1. amorphous Ga-Zn oxide (Ga:Zn = 1:5), Zn atom (bonded to 3 O and 1 H; to 5 O without the defect; 1.68 Å from the defect) at an O vacancy holding two H (charge 0; as two H on metals; the missing O was bonded to 2 Ga and 1 Zn; nearest metals Ga at 1.8 Å, Zn at 2.0 Å, Ga at 2.8 Å, Zn at 3.2 Å and Zn at 3.3 Å): HSE06 on r2SCAN geometries (remark: such values missed their lab check; a learned potential made the glass; includes a lasting rearrangement of the glass; the sign means little, as η is near 1) ⁶⁷Zn quadrupolar coupling constant C_Q -14.5 MHz